Calculated properties

| crystal | space group | system | functional | remark | net magnetic moment μ [μB per atom] | expt. |
|---|---|---|---|---|---|---|
| NiCa3O4 | No. 167 | - | r2SCAN | - | 0.25 | - |
| CuCo3Mo3 | No. 160 | at 4 GPa | r2SCAN | - | 0.66 | - |
| Ni6PtCo | No. 187 | - | r2SCAN | - | 0.87 | - |
| PuRu | Pm-3m | +2.4% uniaxial strain along [110], other dimensions held | PBEsol | doubtful | 2.16 | - |
| Ti4FeAl2O | P-3m1 | - | PBEsol+SOC | - | 0.01 | - |
| AlFe2Ti | No. 123 | -2.25% biaxial strain in the (100) plane | LDA | - | 0.00 | unstrained AlFe2Ti (phase not stated): saturation moment per atom = 0.0275 μB (4.2 K) |
| ErAgS2 | No. 166 | - | HSE06 | - | 0.75 | - |
| PdFe3Ir3 | No. 63 | on the lattice of Ir3Fe3Ni | PBEsol | - | 0.00 | - |
| Mo3MnIr4 | Cmmm | - | optPBE-vdW | - | 0.19 | - |
| rutile NiF2 | P42/mnm | - | PBEsol | not the ground state | 0.67 | - |
| Ir3SmB | No. 221 | -0.75% biaxial strain in the (001) plane | TM | - | 1.00 | - |
| Nb2FeIr | P4/mmm | - | PBEsol | doubtful | 0.28 | - |
| Fe4CaSb12 | No. 204 | spins alternating (110) planes | PBEsol | - | 0.00 | - |
| CrHf4C2N3 | No. 107 | - | HSEsol | not the ground state | 0.27 | - |
| AgRuF6 | No. 148 | -2.4% uniaxial strain along [0001] | PBEsol | - | 0.38 | - |
| Co8WTiTa2 | No. 115 | at 6 GPa | r2SCAN | - | 1.00 | - |
| CsErS2 | R-3m | - | r2SCAN+SOC | - | 0.74 | - |
| WCoY2O6 | No. 148 | spins alternating (10-11) planes | PBEsol | - | 0.10 | - |
| NiAgBa2Sb2 | No. 187 | - | HSE06 | - | 0.01 | - |
| Ti5Co4Al | P4/mmm | -2% biaxial strain in the (110) plane | WC | doubtful | 0.23 | - |
| MoV2NiO6 | No. 146 | - | r2SCAN | not the ground state | 0.20 | - |
| Na2AuCoO4 | Pm | +1% biaxial strain in the (100) plane | PBEsol | - | 0.00 | - |
| Sc3Ag3VTe8 | R-3m | at 3 GPa | r2SCAN | - | 0.11 | - |
| Fe2YSrO5 | No. 123 | - | LAK | - | 0.99 | - |
| infinite-layer NiLaO2 | - | at 5 GPa | r2SCAN | - | 0.23 | - |
| Au3Pd3Mn2 | No. 47 | - | r2SCAN+SOC | - | 1.16 | - |
| Zr2VS4Se2 | P3m1 | at 2 GPa | rev-vdW-DF2 | - | 0.09 | - |
| WMoIr2Co4 | Amm2 | - | mBEEF | - | 0.46 | - |
| Al4CoFeO8 | No. 216 | - | r2SCAN | not the ground state | 0.50 | - |
| MoRb4S4 | No. 215 | +2.4% shear strain between [110] and [001] | rSCAN | - | 0.22 | - |
| Fe3Pt8 | C2/m | - | PBEsol+SOC | - | 1.02 | - |
| RuLaBa2O6 | No. 148 | - | r2SCAN0 | - | 0.30 | - |